Simulation summary

Crystal  Symmetry  Case  Theory  Remark  Result
β-Ga$_{2}$O$_{3}$  -  v$_{O}$-Li$_{Ga}$ pair, on the Ga site with 6 O neighbours at a mean 2.00 Å and the O site with 3 Ga neighbours at a mean 1.87 Å, net spin 1 μB at charge -1 and 0 μB at charge -2, in a metastable form at charge -1  DFT-r2SCAN  one charge is never the lowest (negative U); the host also self-traps holes; such values missed their lab check  FWHM at 0 K of the luminescence from hole capture by a centre of charge -2 0.46 eV
bixbyite In2O3  Ia-3  Ga on In's site next to a vacancy of In, on the In site with 6 O neighbours at a mean 2.19 Å and the In site with 6 O neighbours at a mean 2.19 Å, net spin 3 μB at charge +2 and 2 μB at charge +1  DD-r2SCAN  the same atoms are lower as another defect; such values missed their lab check  emission FWHM at 0 K for electron capture in charge state +2 0.49 eV
4H-SiC  P6$_{3}$mc  complex formed by vanadium at the Si position and Cl at the C position, on the quasi-cubic site of C and the quasi-cubic site of Si, net spin 2 μB at charge +2 and 3 μB at charge +1  HISS  the spin is unsure; such values missed their lab check  FWHM at 0 K of the luminescence from hole capture by a centre of charge +1 0.48 eV
rutile SnO$_{2}$  -  Ag$_{Sn}$, net spin 1 μB at charge 0 and 2 μB at charge -1  DFT-HSE06  such values missed their lab check  FWHM at 0 K of the luminescence from hole capture by a centre of charge -1 0.45 eV
ordered Hf$_{0.5}$Zr$_{0.5}$O$_{2}$  Pc  H$_{i}$-Al$_{Zr}$ pair, net spin 1 μB at charge -1 and 0 μB at charge -2, in a metastable form at charge -1  HISS  one charge is never the lowest (negative U); such values missed their lab check  emission FWHM at 0 K for electron capture in charge state -1 0.65 eV
wurtzite GaN  P63mc  Ge on Ga's site next to a vacancy of Ga, net spin 2 μB at charge 0 and 1 μB at charge -1  HISS  such values missed their lab check  emission FWHM at 0 K for electron capture in charge state 0 0.45 eV; FWHM at 0 K of the luminescence from hole capture by a centre of charge -1 0.43 eV
low quartz (SiO$_{2}$)  -  H$_{i}$-Zr$_{Si}$ pair, net spin 0 μB at charge +1 and 1 μB at charge 0  DFT-r2SCAN  one charge is never the lowest (negative U); such values missed their lab check  FWHM at 0 K of the luminescence from hole capture by a centre of charge 0 0.63 eV
ZnGaInO$_{4}$  P2/m  v$_{Ga}$-Si$_{Ga}$ pair, with its cations ordered, net spin 1 μB at charge -1 and 0 μB at charge -2, in a metastable form at charge -1  DD-r2SCAN  one charge is never the lowest (negative U); such values missed their lab check  emission FWHM at 0 K for electron capture in charge state -1 0.50 eV; FWHM at 0 K of the luminescence from hole capture by a centre of charge -2 0.39 eV
sapphire (Al$_{2}$O$_{3}$)  -  Te$_{O}$, net spin 0 μB at charge +6 and 1 μB at charge +5  DFT-r2SCAN  it has rearranged away from the named sites; the same atoms are lower as another defect; an unsure charge correction; such values missed their lab check  emission FWHM at 0 K for electron capture in charge state +6 0.69 eV
diamond cubic Si  Fd-3m  Ga on Si's site next to Te on Si's site, net spin 0 μB at charge +1 and 1 μB at charge 0  HISS  depends on the cell's size; such values missed their lab check  FWHM at 0 K of the luminescence from hole capture by a centre of charge 0 0.06 eV
MgO  Fm-3m  Au on Mg's site, net spin 1 μB at charge +2 and 2 μB at charge +1  DD-r2SCAN  the spin is unsure; a lower electronic state was found; such values missed their lab check  emission FWHM at 0 K for electron capture in charge state +2 0.86 eV
polar orthorhombic HfO$_{2}$  Pca2$_{1}$  Sr$_{Hf}$, net spin 1 μB at charge +1 and 0 μB at charge 0  HISS  the same atoms are lower as another defect; such values missed their lab check  emission FWHM at 0 K for electron capture in charge state +1 0.58 eV
AlN  -  Ir$_{Al}$, net spin 1 μB at charge -3 and 0 μB at charge -4  DFT-r2SCAN  an unsure charge correction; one charge would lose its carrier to a band; such values missed their lab check  FWHM at 0 K of the luminescence from hole capture by a centre of charge -4 0.41 eV
quartz-type GeO$_{2}$  -  Mg$_{Ge}$, net spin 1 μB at charge +1 and 0 μB at charge 0  DD-r2SCAN  it has rearranged away from the named sites; the same atoms are lower as another defect; such values missed their lab check  emission FWHM at 0 K for electron capture in charge state +1 0.62 eV; FWHM at 0 K of the luminescence from hole capture by a centre of charge 0 0.60 eV
monoclinic ZrO$_{2}$  P2$_{1}$/c  vanadium at the Zr position, net spin 2 μB at charge -1 and 3 μB at charge -2  DD-r2SCAN  the host also self-traps holes; such values missed their lab check  FWHM at 0 K of the luminescence from hole capture by a centre of charge -2 0.54 eV
BN  F-43m  B on N's site, net spin 0 μB at charge +2 and 1 μB at charge +1  HISS  a lower electronic state was found; the spin is unsure; such values missed their lab check  emission FWHM at 0 K for electron capture in charge state +2 0.63 eV